Calculated properties

Calculations on Ca2NiCu3 (space group P6_3/mmc, No. 194) with r2SCAN yield a bare plasma frequency ωpl of 4.23 eV, an rms Fermi velocity ⟨v_F²⟩^(1/2) of 4.77 ×10⁵ m/s, a figure of merit ρ0λ of 14.2 ×10⁻¹⁶ Ω m², a minimum plasma frequency of 4.03 eV, a ħω_p (max) of 4.59 eV and a ρλ along the most favorable axis of 12.1 ×10⁻¹⁶ Ω m².